## Cu monomer on Co(0001) with a quarter of the first-layer atoms replaced by Ga
transition-state theory on r2SCAN+rVV10 with RPBE's prefactor results
remark: not checked against measurements; the added element's arrangement is assumed
jump rate per path along the easiest diffusion direction at 25 °C: 1e+06 s⁻¹
jump rate per path along the easiest diffusion direction at 100 °C: 1.8e+07 s⁻¹
jump rate per path along the easiest diffusion direction at 250 °C: 4.7e+08 s⁻¹
jump rate per path along the easiest diffusion direction at 400 °C: 2.9e+09 s⁻¹

## Hf(HN(CH3)2)(N(CH3)2)(NH) adsorbed on Hf/N-terminated HfN(100)
r2SCAN+rVV10//rev-vdW-DF2 results
remark: the same calculation in rev-vdW-DF2 missed its lab check; the program warned about an electronic state
formation energy relative to Hf(s), CH4(g), NH3(g) and H2(g): 0.24 eV

## cluster of 5 Bi atoms on W(110), most stable cluster geometry obtained, surface reaction not included
RPBE results
remark: the same calculation in r2SCAN+rVV10 missed its lab check
per-atom dissociation energy of the supported cluster into isolated adatoms: -0.10 eV
average energy per atom needed to remove all atoms of the cluster from the surface to vacuum as free atoms: 3.68 eV
E_frag (3 + 2 atoms, fragments adsorbed): -0.05 eV

## silanol-terminated SiO2 (α-cristobalite, (101) face) with 4.9 single ≡Si–OH sites per nm², O atom (in CH3O3S; bonded to S, and to Si of the surface) of the adsorbed product of the step OH* + MeSO3H → O3SMe* + H2O, 0.61 nm⁻² coverage
r2SCAN ΔSCF on r2SCAN+rVV10 geometries results
remark: not checked against measurements; the product may have lower forms
O 1s core-level shift vs. S-bonded O in gaseous MeSO3H: 0.89 eV
initial-state part of the O 1s shift (relative to O bonded to S in gaseous MeSO3H): 1.92 eV
final-state (screening) part of the O 1s shift (relative to O bonded to S in gaseous MeSO3H): -1.03 eV

## SiH2 adsorption on OH- and H-covered Si(100)-2×1, one OH and one H per dimer, all OH on the same side of the row, coverage 0.85 per nm², reacted: SiOH3 (with OH from the surface, on Si)
rev-vdW-DF2//r2SCAN+rVV10 results
remark: not checked against measurements; other products may be lower
adsorption energy with surface reaction, referenced to the gas-phase molecule (exothermic negative): -2.99 eV

## the gas-phase dissociative ionization e⁻ + Fe(CO)(NO) → Fe(CO) + NO⁺ + 2 e⁻
B2GP-PLYP-D3(BJ)//ωB97X-D3(BJ) results
remark: not checked against measurements; the double hybrid and the other functionals disagree; a ground state's spin is unsure
reaction threshold energy from thermochemistry at 0 K: 10.85 eV

## polar orthorhombic (Pca21) Hf0.5Zr0.5O2 with Ga on 6.25% of the cation sites and compensating vacancies on 1.56% of the O sites, (001) film at -1% biaxial strain, one quasi-random Hf15Zr15Ga2O63 cell, lowest unconstrained path found for polarization reversal in 32 formula units
r2SCAN+rVV10 results
transition-state volume per cation: 32.96 Å³
calculated bandgap energy (at the transition state): 4.0 eV

## the gas-phase oxidative addition Rh(acac)(CO) + HCl → RhH(acac)Cl(CO), acac: acetylacetonate
PBE0-D3(BJ) on a saddle from the learned potential OrbMol-v2 results
remark: not checked against measurements; DFT didn't confirm this saddle
TS electronic energy relative to the isolated reactants (singlet surface, step 2 of 2): -85.9 kJ/mol

## CNH* dissociation to CN* and H* on NiSi(010) with mixed Ni/Si termination (indexed with b < a < c)
r2SCAN+rVV10//rev-vdW-DF2 results
remark: the same calculation in rev-vdW-DF2 missed its lab check
energy barrier for the surface reaction from the adsorbed initial state: 0.93 eV

## bare Mo(110), reaction PhPO3H2 → C6H6O3P* + H* (by O-H scission; PhPO3H2 = phenylphosphonic acid), 1.12 nm² cell
rev-vdW-DF2//r2SCAN+rVV10 results
remark: not checked against measurements
reaction energy before product desorption, relative to the separated reactants: -5.56 eV

## rhombohedral yttrium oxide fluoride, Ru_Y center
r2SCAN with HSE06 band edges results
E_ZPL (hole capture, initial charge -1): 3.60 eV
dFC (hole capture, initial charge state -1): 1.07 eV
average phonon energy ⟨ħω⟩ for hole trapping at a defect of charge -1: 59 meV
Huang–Rhys factor S (lower bound, hole capture, q = -1): 18.0
classical energy barrier for hole capture by multiphonon emission at charge -1: 1.50 eV
photoluminescence linewidth at 300 K for recombination of a valence-band hole with the defect in charge state -1: 0.66 eV

## calcium difluoride [Fm-3m, cubic], As_Ca center
DFT (r2SCAN) results
remark: this charge state isn't settled
arsenic Bader net charge at a total defect charge of -4: -1.31 e
arsenic Bader net charge at a total defect charge of -5: -2.00 e

## [Au(OH)2]⁻(aq), linearly coordinated, singlet spin state
ωB97M-V/SMD//B3LYP-D4 with no outer waters results
IAO partial charge of Au: 0.43 e
average net charge per OH⁻ ligand from IAO population analysis: -0.71 e
max q_IAO(H): 0.376 e

## Ir(111), with a quarter layer of O in fcc hollows (2×2), surface Ir atom (bonded to 9 Ir, and to C of the adsorbate; 1.2 Å below the adsorbate-free surface's top heavy atom) beside reacted ZnMe2 (split into CH3Zn (on Ir) and CH3 (on Ir)), coverage 0.98 per nm²
r2SCAN+rVV10 results
remark: other products may be lower
length of the shortest iridium–iridium bond: 2.72 Å
maximum bond distance r_max(Ir–Ir): 2.76 Å
interatomic distance of the Ir-C bond (substrate to adsorbate): 2.11 Å

## amorphous form of Ga2O3, O atom (bonded to 3 Ga; 1.89 Å from the defect) at an O vacancy (charge 0; the missing O was bonded to 3 Ga; nearest metals Ga at 1.3 Å, Ga at 1.8 Å, Ga at 1.9 Å, Ga at 3.2 Å and Ga at 3.4 Å)
DFT (r2SCAN) results
remark: such values missed their lab check; a learned potential made the glass; includes a lasting rearrangement of the glass
C_Q (e²qQ/h) of ¹⁷O: 4.58 MHz
EFG tensor asymmetry: 0.70

## hafnium zirconate [Cmmm, orthorhombic], As_O center, 4g site, 1 × Hf + 2 × Zr at avg. 2.10 Å
DFT (r2SCAN) results
minimum As–O interatomic distance in charge state +5: 1.73 Å
off-centre displacement of the As atom at charge +5: 1.63 Å
minimum As–O interatomic distance in charge state +3: 1.82 Å
off-centre displacement of the As atom at charge +3: 1.56 Å
minimum As–Hf interatomic distance in charge state -1: 2.46 Å
off-centre displacement of the As atom at charge -1: 0.78 Å

## amorphous InGaZnO_x (In/Ga/Zn molar ratio 2/1/3), O atom (bonded to 1 In and 2 Zn; to 2 In and 2 Zn without the defect; 3.47 Å from the defect) at interstitial H (charge +1; as a hydroxyl; nearest metals Zn at 2.3 Å, Zn at 2.4 Å, Ga at 2.5 Å, In at 2.9 Å and In at 2.9 Å)
LAK on r2SCAN geometries results
remark: such values missed their lab check; a learned potential made the glass; the sign means little, as η is near 1
C_Q (e²qQ/h) of ¹⁷O: -2.36 MHz

## amorphous InGaZnO4 generated with a cooling rate of 3 K/ps, In atom (bonded to 6 O at 2.12 to 2.30 Å), sample 5, generated by quenching, no defect introduced
r2SCAN with semicore states results
remark: such values missed their lab check, which had only other elements; a learned potential made the glass
nuclear quadrupole interaction constant C_Q(¹¹⁵In): 121 MHz

## amorphous InGaZnO_x (In/Ga/Zn molar ratio 2/2/1), In atom (bonded to 5 O at 1.98 to 2.29 Å), sample 7, generated by quenching, no defect introduced
LAK on r2SCAN geometries results
remark: such values missed their lab check, which had only other elements; a learned potential made the glass
nuclear quadrupole interaction constant C_Q(¹¹⁵In): -228 MHz

## H2 adsorbed on Si-terminated ZrSi2(021) (axes c < a < b)
RPBE//rev-vdW-DF2 results
remark: the same calculation in rev-vdW-DF2 missed its lab check
E_ads (negative if bound): 0.06 eV

## hydroxylated m-HfO2(-111) with terminal and bridging OH coverages of 2.3 and 2.3 nm⁻², C atom (bonded to 3 H and N; one of 3 alike) of intact adsorbed Hf(NEtMe)4, 0.76 nm⁻² coverage
r2SCAN on r2SCAN+rVV10 geometries results
ground-state q_Bader(C): 0.40 e
Bader charge of C with the core hole (hole charge included): -0.75 e
increase in the adsorbate's Bader electron population with the core hole (an overestimate of the charge transfer): 0.17
CLS_max − CLS_min for C 1s over like atoms (initial state): 0.30 eV

## Cl-for-Co substitution at the CSL interface of B20 CoSi(001) and TiN(111) (Ti-terminated), areal solute density 1/1.15 nm⁻², commensurate 6:15 surface cells, θ = 0°, ε(TiN) = 1.5%, -2.4%
DFT (r2SCAN) results
remark: not checked against measurements; an idealized interface, with no sites tried inside the TiN; the host has moments that may be an artifact; the interface was relaxed in a higher electronic state; the conductor would break within itself first
E_seg,FS (substitutional site in bulk CoSi, solute on the CoSi fracture surface, negative if favourable): -7.88 eV

## ZrO2 on Al2O3 (both amorphous), O atom (bonded to 3 Zr at 2.09 to 2.20 Å; 3.2 Å from the defect's centre; 2.5 Å into the amorphous ZrO2 from the interface) at an O vacancy (charge +2; 0.3 Å into the amorphous Al2O3 from the interface) in a stack
r2SCAN ΔSCF on HSE06 geometries results
remark: atoms' shifts narrowly missed their lab check; one small model of the interface; includes a wider rearrangement of the stack; atoms move off their sites; the defect has rebonded away from its first site; not converged with the cell's size
O 1s core-level shift (CLS) referenced to the same atom in the defect-free cell: 0.90 eV

## Ti–ring bond cleavage on Al-terminated Al3Ti(110) (Ti(cyclo[CCHCHCHCHCH])(C6H6)* → Ti(C6H6)* + cyclo[CCHCHCHCHCH]*)
rev-vdW-DF2 results
remark: this method missed its lab check
energy barrier for the surface reaction from the adsorbed initial state: 0.10 eV

## single Cu impurity in OSG (SiCOH) with a CH3/Si ratio of 1, average of the lowest-energy sites of the cells
DFT (r2SCAN) results
remark: not checked against measurements; the glass is a bond-switching model
transition level ε(−1/+1) measured from the VBM: 3.76 eV

## MFM capacitor at V = 0 (film: Pca21 Hf0.5Zr0.5O2 (001), both electrodes: Al (110)), 8 cation layers thick, ordered alloy, fcc Al strained to match the film, abrupt interfaces, single domain, polarization relative to cubic fluorite
LDA on r2SCAN+rVV10 geometries results
remark: the same calculation in r2SCAN+rVV10 missed its lab check; the electrode is strained by up to 6.9%; an electrode reconstructed; includes any change in the interface's bonding
switching-induced shift of the electron injection barrier (P away from minus toward the electrode): -0.31 eV

## gaseous FeOBr⁻, quintet, anion of: bromooxoiron
ωB97X-D3(BJ) results
Fe–O distance: 1.660 Å
Fe–Br distance: 2.420 Å
Br-Fe-O bond angle: 180 °

## amorphous InGaZnO_x (In/Ga/Zn molar ratio 10/1/1), O atom (bonded to 3 In; 2.89 Å from the defect) at an O vacancy holding two H (charge 0; as two H on metals; the missing O was bonded to 2 In, 1 Ga and 1 Zn; nearest metals Ga at 2.2 Å, Zn at 2.2 Å, In at 2.2 Å, In at 2.3 Å and In at 3.6 Å)
DFT (r2SCAN) results
remark: not checked against measurements; a learned potential made the glass; with the core hole its sign may differ
initial-state O 1s core-level binding energy shift relative to the O average in the defect-free film: -0.32 eV
change in the atom's initial-state O 1s binding energy on introducing the defect: -0.01 eV

## OH/NH-terminated β-Si3N4(0001) (6.0 and 6.0 nm⁻², respectively), ordered monolayer of the silanetriol C12H28O3Si (O-H* + R-Si(OH)3 → O-Si(OH)2R* + H2O, R = dodecyl)
optB88-vdW on rev-vdW-DF2 geometries results
remark: not checked against measurements; the silanes aren't cross-linked; a small difference, which magnifies errors
differential reaction energy per molecule from 2.00 to 4.00 molecules/nm² (negative = favorable): -1.1 eV

## NiAl(110) with 1.1 F per nm² on its terrace, etch step *AlF2 + *F → AlF3(g) (the Al is an adatom, and takes F from the terrace), 0.92 nm² cell
transition-state theory on r2SCAN+rVV10 results
remark: not checked against measurements; another form of the site takes a further ligand with no barrier; the products lie above the transition state
lg(k/s⁻¹) for passage over the barrier at 25 °C: 11.3
lg(k/s⁻¹) for passage over the barrier at 250 °C: 11.7
lg(k/s⁻¹) for passage over the barrier at 600 °C: 11.9

## α-germanium, V_Ge center, most stable configuration of each charge state
DD-r2SCAN results
remark: the spin is unsure
V_rel (q = -1, EF = VBM): -15.4 Å³
ΔV_rel (q = -1, EF = EC): -23.1 Å³
linear strain dependence of the formation energy under in-plane biaxial tension on (001), defect charge -1, Fermi level pinned at the valence band edge: 92 meV/%
formation energy strain slope, uniaxial tension ∥ [110], q = -1, EF − E_VBM = 0: 45 meV/%

## 4H-SiC [P63mc], Na on C's site, 4H polytype, hexagonal (h) C site, charge +3, Na relaxed off the site, like an interstitial beside a vacancy, no free-carrier scattering, 1e20 defects/cm³, averaged over directions
PBEsol (partly with r2SCAN force constants) + T-matrix and Boltzmann transport results
remark: the same calculation in r2SCAN missed its lab check on dopants that give free carriers; the defect's scattering is probably a little low; from a small supercell, whose images affect the defect strongly; rough, as a distortion around the defect is nearly unstable
κL reduction at 300 K: 70 %
thermal resistivity increment ΔW (300 K): 5.6 m K/kW